Calculated properties

crystal	symmetry	system	functional	remark	result
H-terminated Si(001)-(2×1) with a subsurface Ge neighbour (one atom, just below the reaction site)	-	reaction H* + H* → H2(g) (recombinative desorption) at the two atoms of one dimer (Si-H and Si-H), A = 2.36 nm² per surface cell	transition-state theory on rev-vdW-DF2//r2SCAN+rVV10	r2SCAN+rVV10 missed its lab check on barriers	base-10 logarithm of the barrier-crossing rate constant in s⁻¹ at 400 °C -4.9; base-10 logarithm of the barrier-crossing rate constant in s⁻¹ at 600 °C -0.7; base-10 logarithm of the barrier-crossing rate constant in s⁻¹ at 800 °C 2.0; base-10 logarithm of the barrier-crossing rate constant in s⁻¹ at 1000 °C 3.8
InGaZnO4	P2/m	vacancy of Ga next to interstitial H, Ga and Zn ordered in rows, charge -1, spin 1/2, about C1 symmetry, nucleus: Zn with 4 O at 1.91 to 2.00 Å, 2.3 Å from the atom with the most spin	r2SCAN on HSE06 geometries	this charge is never the stable one	quadrupole coupling constant of ⁶⁷Zn -15.1 MHz; Voronoi spin population of the atom 0.040 electrons
aqueous half-reaction [Au(C2O4)(H2O)2]⁺ + 2 e⁻ ⇌ [Au(C2O4)(H2O)]⁻ + H2O	-	ligand, in any protonation state: oxalate	r2SCAN-D4/SMD//B3LYP-D4 with no outer waters and a literature proton hydration energy	the same calculation in ωB97M-V/SMD missed its lab check; the method's mean absolute error on like measurements is 0.26 V	standard redox potential (vs. SHE) 1.10 V
initially bare Ge(100), with buckled dimers (p(2×2)), after adsorbing 1.6 F per nm²	-	reaction F(g) → F(surface), 1.28 nm² cell	r2SCAN+rVV10	this method missed its lab check on metals	ΔE_r averaged over coverage from 0 to this value -4.67 eV
homonuclear pair of neutral krypton atoms in isolation	-	lowest potential curve found, separated-atom asymptote set to zero	scalar-relativistic PBE0	the same calculation in r2SCAN missed its lab check on noble gases' repulsion below 80 eV	pair interaction energy at an interatomic distance of 1.3 Å 64.36 eV; pair interaction energy at an interatomic distance of 1.4 Å 47.31 eV; pair interaction energy at an interatomic distance of 1.5 Å 35.53 eV; pair interaction energy at an interatomic distance of 1.6 Å 27.03 eV; pair interaction energy at an interatomic distance of 1.8 Å 15.13 eV; pair interaction energy at an interatomic distance of 2 Å 8.382 eV
a free-standing (100) film of 12 cation layers cut from monoclinic (P21/c) Hf0.5Zr0.5O2	-	Hf and Zr in alternate planes, bare	PBEsol on r2SCAN+rVV10 geometries	not checked against measurements	γ_surf (mean of both faces) 1.70 J m⁻²; E_rel (reference: bulk monoclinic P21/c) 241.9 meV per cation; magnitude of the vacuum-level offset between the two faces 0.00 eV
TaSi2	P6222	Sn on Si's site at the stacking fault on (0001), with a shift of 1/6[2-1-10]	r2SCAN meta-GGA	not checked against measurements	ΔE_seg (site adjacent to the fault plane, nearest position, negative = segregation favored) -0.147 eV; E_seg at the most stable site near the fault, negative for binding -0.333 eV; Δγ per 1% of sites (dilute random solution estimate) 0.7 mJ/m²
H atom transfer from adsorbed SiH2Cl to the Si-terminated Mo3Si(110) surface, leaving SiHCl*	-	-	rev-vdW-DF2	this method missed its lab check	intrinsic activation energy of the surface step, from the adsorbed reactant 0.12 eV